First-principles data

[PBEsol+DMFT] LaRh2Si2O (I4/mmm): largest paramagnetic-state d-shell local moment at long times = 0.000 μB, instantaneous d-shell moment (maximum over sites) = 1.159 μB, effective mass enhancement = 1.031